When the (0001) surface of Ni2Cu3 [P-3m1] is calculated with r²SCAN, the surface energy is 1.62 J/m2.

When the (101̄2) face of vanadium osmium iridium boride (V₉Os₃Ir₂B₂₂) [P6̄m2, #187] is calculated with r²SCAN, the surface energy is 3.34 J/m2.

We ran r²SCAN on the (110) face of lithium cobalt manganese sulfide (LiCoMn₂S₄) [I4̄2m, #121] and found that its surface energy is 0.63 J/m2.

We ran r²SCAN on the (211) surface of CuMn2S3 [Ibam] and found that its surface energy is 0.55 J/m2.

When the Ba₃CdZnSc₂As₂O₅ (103) surface [I4̄m2, #119] is calculated with r²SCAN, the surface energy is 0.81 J/m2.

When the (112) surface of La2CuAlO6 [P21/c] is calculated with r2SCAN+U, the surface energy is 0.96 J/m2.

When the (100) surface of Ti3Sn [Pm-3n] is calculated with r²SCAN, the surface energy is 1.69 J/m2.

We ran r²SCAN on the Nb₂V₅CrBeB₄ (001) surface [P4/mcc, #124] (treated as non-magnetic) and found that its surface energy is 3.06 J/m2.